Simulation summary

Task: estimate the r2SCAN result for ReMnGe2 in R3.
Answer: volume per atom 14.6 A^3/atom

Task: estimate the r2SCAN result for Fe2Be13B in R-3m.
Answer: volume per atom 7.9 A^3/atom